Simulation summary

Mg1 N6 Zr5 (space group P-3m1, #164) by r2SCAN+rVV10 → least plasma energy over polarisations 2.82 eV, ratio of the second-greatest to the greatest of the three principal plasma energies 1, share of sunlight that a flat surface absorbs 23 %, transmittance of daylight through a film 10 nm thick 83 %, plasmonic quality −ε1/ε2 at 633 nm 11.46, reflectance at 633 nm 94 %
Ba2 Ga1 Ir1 (space group R3m, #160) by r2SCAN → least plasma energy over polarisations 1.88 eV, ratio of the second-greatest to the greatest of the three principal plasma energies 1, mean ε2 of the transitions between bands from 800 to 2500 nm 25.0